Compound  Space group  System  Theory  μ_e (AMSET, 300 K, second-best axis) [cm² V⁻¹ s⁻¹]  Fraction of electron scattering due to polar phonons in the pure crystal at 300 K [%]  μ_n from AMSET at 300 K and 10¹⁹ electrons/cm³ [cm² V⁻¹ s⁻¹]  Electron conductivity σ_n at 300 K (10¹⁹ electrons/cm³, AMSET) [S/cm]  Maximum n-type thermoelectric figure of merit at 300 K for an assumed κ_L  CBM deformation potential E_def [eV]
LaSnSbO₆  P312, No. 149  temperature: 300, carriers: electrons, doping: 19  r2SCAN  40  97  53  85  0.08  6.1